Formula; Space group; System; Method; Remark; Calculated band gap [eV]; measured
tetragonal BaWO4; -; -3.6% uniaxial strain parallel to [001]; TPSSh; -; 5.81; -
Ag2MoBr6; R-3; -; r2SCAN+rVV10; -; 0.00; -
15R-ZnS; R3m; strained +1.5% in shear between [1-100] and [11-20]; hybrid DFT (HSE06); -; 3.41; unstrained ZnS (phase not stated): band gap = 3.6 eV (bulk)
ReB3; R-3m; +3% biaxial strain in the (0001) plane; SCAN; -; 0.00; -
ZnAl4As4S; R3m; -; TASK; -; 2.46; -
PbHfN2; P4/nmm; -; DFT-PBEsol; doubtful: two programs disagree under PBEsol; 0.59; -
Au2CdSiSe4; Pmn21; -; evGW0@PBEsol; -; 1.65; -
Nb2In; I4/mmm; -; hybrid DFT (HSE06); -; 0.00; -